## single Mn adatom at a close-packed step on vicinal Ag(100)
transition-state theory on RPBE with r2SCAN+rVV10's prefactor results
remark: the same calculation in r2SCAN+rVV10 missed its lab check on barriers
rate per path of hopping along the step's foot (25 °C): 1.8e+07 s⁻¹
rate per path of hopping along the step's foot (100 °C): 2e+08 s⁻¹
rate per path of hopping along the step's foot (250 °C): 3.3e+09 s⁻¹
rate per path of hopping along the step's foot (400 °C): 1.6e+10 s⁻¹

## isolated Hf(ads) at step B (triangular microfacet) of Cu(111)
transition-state theory on PBEsol with r2SCAN+rVV10's prefactor results
remark: the same calculation in r2SCAN+rVV10 missed its lab check on barriers; the adatom is metastable, as it's lower once it enters or rearranges the surface
rate per path of hopping along the step's foot (25 °C): 2.5e+08 s⁻¹
rate per path of hopping along the step's foot (100 °C): 1.4e+09 s⁻¹
rate per path of hopping along the step's foot (250 °C): 1.1e+10 s⁻¹
rate per path of hopping along the step's foot (400 °C): 3.2e+10 s⁻¹

## single Mg adatom at a close-packed step on vicinal Ni(100)
transition-state theory on r2SCAN+rVV10 with RPBE's prefactor results
remark: this method missed its lab check on barriers
rate per path of hopping along the step's foot (25 °C): 2.2e+08 s⁻¹
rate per path of hopping along the step's foot (100 °C): 1.5e+09 s⁻¹
rate per path of hopping along the step's foot (250 °C): 1.4e+10 s⁻¹
rate per path of hopping along the step's foot (400 °C): 4.8e+10 s⁻¹

## single Co adatom at a square-microfacet (A-type) step on the Os(0001) surface
transition-state theory on r2SCAN+rVV10 results
remark: this method missed its lab check on barriers
rate per path of hopping along the step's foot (25 °C): 0.0086 s⁻¹
rate per path of hopping along the step's foot (100 °C): 8.5 s⁻¹
rate per path of hopping along the step's foot (250 °C): 22000 s⁻¹
rate per path of hopping along the step's foot (400 °C): 1.7e+06 s⁻¹